DFT results

We ran r2SCAN on a ScPtAl(100) slab (Pnma) and found that its surface energy is 1.60 J/m2.

When La$_2$BiV$_2$O$_8$(AsO$_4$) (C2/c) is calculated with r2SCAN, the volume is 13.2 Å³/atom.

We ran r2SCAN+U on FeSbO$_4$ (I4$_1$md) (remark: without LO-TO splitting) and found that its highest zone-center phonon is 773 cm-1.

We ran Boltzmann equation in PET-OMat, on a structure that the potential relaxed and DFT didn't on CaMo2O4 (Pnma) (temperature: 300) and found that its mean lattice thermal conductivity at 300 K by the Boltzmann equation in a learned potential is 6.67 W/(m K), its lattice thermal conductivity in its best direction at 300 K by the Boltzmann equation in a learned potential is 12.02 W/(m K), its lattice thermal conductivity in its worst direction at 300 K by the Boltzmann equation in a learned potential is 3.15 W/(m K), its ratio of the best direction's lattice thermal conductivity to the worst's at 300 K by the Boltzmann equation in a learned potential is 3.82, its mean lattice thermal conductivity with one isotope of each element at 300 K by the Boltzmann equation in a learned potential is 6.80 W/(m K) and its mean width of the phonons, as a share of their frequency, at 300 K by the Boltzmann equation in a learned potential is 1.63 %.